DFT results

Si3CGe2 (Cm), (010) in-plane biaxial strain of -1%
functional: PBEsol
maximum first-shell Ge–neighbour separation r_max: 2.470 Å
strain component in the direction normal to (010): 0.864 %

zinc-blende AlAs (F-43m), -3% biaxial strain in the (001) plane
functional: GW (G₀W₀@LDA)
calculated electronic band gap: 1.67 eV
expt.: unstrained AlAs (zincblende, F-43m): band gap = 2.15 eV (300 K, indirect)